Crystal, Case, Method, Remark, Result
methylated amorphous SiO2 with 2.8 Si-CH3/nm² and 1.4 OH/nm² (model of SiOCH), "1,2,4-triazole adsorbed, 1.45 nm² cell, gas at 10 Pa", transition-state theory on ωB97M-V//r2SCAN+rVV10, not checked against measurements; one patch of a glass that a learned potential made; the slab may have a lower form, "log10 of the equilibrium fractional coverage by the intact molecule, ignoring reactions (250 °C) -4.3"
bare (0001) face of ruthenium, "bis(ethylcyclopentadienyl)ruthenium adsorbed on a full inhibitor layer of ethanethiol (bound by EtSH → C2H5S* + ½ H2; 6.3 per nm²), 1.57 nm² cell, gas at 10 Pa", transition-state theory on rev-vdW-DF2//r2SCAN+rVV10, not checked against measurements; with estimated vibrations, "log10 of the equilibrium fractional coverage by the intact molecule, ignoring reactions (250 °C) -9.6"
"amorphous Si3N4 with 4.3 NH2 and 4.3 NH per nm², carrying the product of N-H* + Mo(NtBu)2(NMe2)2 → N-Mo(NtBu)2(NMe2)* + HNMe2", "H2 adsorbed, 2.33 nm² cell, gas at 10 Pa", transition-state theory on optB88-vdW//r2SCAN+rVV10, not checked against measurements; one patch of a glass that a learned potential made; the slab has a lower form, "log10 of the equilibrium fractional coverage by the intact molecule, ignoring reactions (250 °C) -7.5"
bare (110) face of tungsten, "tricarbonyl(trimethylenemethane)ruthenium adsorbed on a full inhibitor layer of (dimethylamino)trimethylsilane (bound by SiMe3(NMe2) → SiC5H14N* + ½ H2; 2.0 per nm²), 1.48 nm² cell, gas at 10 Pa", transition-state theory on r2SCAN+rVV10, not checked against measurements; it binds more strongly between the inhibitors; with estimated vibrations, "log10 of the equilibrium fractional coverage by the intact molecule, ignoring reactions (250 °C) -10.7"
amorphous Al2O3 with 7.2 OH per nm², "MoCl5 adsorbed on a full inhibitor layer of acetic acid (bound by AcOH + OH* → C2H3O2* + H2O; 5.4 per nm²), 1.11 nm² cell, gas at 10 Pa", transition-state theory on r2SCAN+rVV10, not checked against measurements; one patch of a glass that a learned potential made; the reference layer relaxed to a lower form; the slab has a lower form; with estimated vibrations, "log10 of the equilibrium fractional coverage by the intact molecule, ignoring reactions (400 °C) -6.5"
amorphous HfO2 with 6.7 OH per nm², "butyltrihydroxysilane adsorbed, 1.19 nm² cell, gas at 10 Pa", transition-state theory on ωB97M-V//r2SCAN+rVV10, not checked against measurements; one patch of a glass that a learned potential made, "log10 of the equilibrium fractional coverage by the intact molecule, ignoring reactions (250 °C) 0.0"
bare TiN(100), "MoO2Cl2 adsorbed on a full inhibitor layer of hexamethyldisilazane (bound by SiMe3(NHSiMe3) → Si2C6H18N* + ½ H2; 1.7 per nm²), less one molecule per cell,, 1.78 nm² cell, gas at 10 Pa", transition-state theory on optB88-vdW//r2SCAN+rVV10, not checked against measurements; its electronic state is in doubt; with estimated vibrations, "log10 of the equilibrium fractional coverage by the intact molecule, ignoring reactions (400 °C) 0.0"